Calculated properties

α-cristobalite SiO2(101) with 4.9 single silanols per nm², band of the bend of OH bonded to Si (the 2nd highest in wavenumber of 4 such; one mode per cell) at the reacting site after the step O-H* + Si(nPr)(OMe)3 → O-Si(nPr)(OMe)2* + MeOH, 1.6 nm² cell by rev-vdW-DF2 (remark: such values missed their lab check in r2SCAN+rVV10; the product may have lower forms) => harmonic wavenumber 1002 cm-1